Simulation summary

Formula, System, Theory, Remark, Result
a free-standing (112) film of 8 cation layers cut from tetragonal (P42/nmc) Hf0.5Zr0.5O2, "indexed on a 3.6 × 3.6 × 5.2 Å cell, Hf and Zr in alternate planes, at +1.5% biaxial strain, bare", r2SCAN+rVV10, not checked against measurements; it may have no barrier to the lower form; only metastable; the k-mesh can miss a band edge, E_vac − E_CBM(bulk) averaged over both faces 2.42 eV
a free-standing (010) film of 8 cation layers cut from polar orthorhombic (Pca21) HfO2, "polar axis c, with 2 H2O taken up on each face per 26 Å² cell", HSE06 on r2SCAN+rVV10 geometries, not checked against measurements; sensitive to the arrangement of H; the k-mesh can miss a band edge, E_vac − E_CBM(bulk) averaged over both faces 1.87 eV
unsupported 4-cation-layer (111) slab cleaved from ferroelectric o-ZrO₂ (Pca21), "P along c, adsorption of 1 OH⁻ on the P+ surface and 1 H⁺ on the P− surface per 46 Å²", one-shot HSE06 on r2SCAN+rVV10 orbitals and geometries, not checked against measurements; sensitive to the arrangement of H; the k-mesh can miss a band edge, "EA (bulk band edge, positive polar face) 2.01 eV; electron affinity E_vac − EC (bulk EC, surface with negative bound polarization charge) 1.67 eV"